First-principles data

* Sb3AlP3As (Amm2, #38): PBEsol volume per atom 20.8 Å^3/atom
* PbBrI (R-3m), -1% biaxial strain in the (0001) plane: rVV10 volume per atom 38.8 Å^3/atom